PBEsol on r2SCAN+rVV10 geometries run on antipolar Pbca ZrO₂ (100) slab in vacuum (12 cation layers), indexed on a 10.1 × 5.3 × 5.1 Å cell, bare (remark: not checked against measurements) finished: E_surf (mean of both faces) = 1.72 J/m^2, ΔE vs. bulk monoclinic (P21/c) = 280.9 meV per cation, E_rel of the parent crystal (reference: bulk monoclinic P21/c) = 41.0 meV per cation, unsigned vacuum potential jump ΔV_vac between opposite faces = 0.01 eV
r2SCAN on r2SCAN+rVV10 geometries run on a free-standing (110) film of 8 cation layers cut from polar orthorhombic (Pca21) HfO2, polar axis c, with 1 HCl taken up on each face per 36 Å² cell (remark: not checked against measurements) finished: E_surf (mean of both faces, relative to the crystal and free HCl at 0 K) = 0.62 J/m^2, relative energy (references: bulk monoclinic P21/c and free HCl, 0 K) = 237.0 meV per cation, E_rel of the parent crystal (reference: bulk monoclinic P21/c) = 61.7 meV per cation, reaction energy per HCl taken up by the bare film (negative if exothermic) = -2.748 eV